First-principles data

Compound  Case  Functional  Remark  Result
clean (0001)-oriented α-Al2O3 surface  Si atom (bonded to 3 O of the surface) of reacted SiCl2 (split into Si (on O) and 2 × Cl (on Al)), coverage 0.73 × 10¹⁴ cm⁻²  r2SCAN+rVV10  other products may be lower  shortest bond length Si-O (to the surface) 1.81 Å; longest bond length Si-O (to the surface) 1.89 Å; height above the adsorbate-free surface's top heavy atom 1.1 Å
amorphous SiO2 bearing 4.1 OH groups per square nanometer  Si atom (in C2H7O3Si; bonded to 3 O, and to O of the surface) of the adsorbed product of the step O-Si(OMe)3* + H2O → O-Si(OH)(OMe)2* + MeOH (earlier: Si(OMe)4 binds at O-H and loses OMe as MeOH), coverage 0.69 × 10¹⁴ cm⁻²  r2SCAN+rVV10  one small patch, and a learned potential made the glass; the surface is metastable, as it has a lower form; the product may have lower forms  shortest bond length Si-O 1.61 Å; longest bond length Si-O 1.64 Å; bond length Si-O (to the surface) 1.64 Å; height above the adsorbate-free surface's top heavy atom 0.7 Å